1. Ge2SeTe (No. 6): r2SCAN+rVV10 elastic constant (C11) 54.9 GPa, elastic constant (C12) 41.2 GPa, elastic constant (C13) 4.8 GPa, elastic constant (C22) 99.0 GPa, elastic constant (C23) 6.5 GPa, elastic constant (C33) 115 GPa
2. Cu3O5Sr2 (No. 71): r2SCAN distance to the next valence band of its spin 0.04 eV
3. Cs3F9HgNa2 (No. 164): r2SCAN magnetisation 0.086 T, spin polarisation at Fermi level -99 %
4. AgO3Pd2 (No. 164): r2SCAN bulk modulus 92 GPa
5. CdSb4Se7 (No. 164): r2SCAN+rVV10 volume 26.4 Å³ per atom
6. Co3Si4Zr2 (No. 64): r2SCAN states at the Fermi level 0.46 per eV per atom
7. C16H14F3NO3 (No. 2): r2SCAN+rVV10 distance to the next valence band 0.00 eV
8. Rh2S2BrCl (Cm): r2SCAN+rVV10 energy of formation -0.68 eV per atom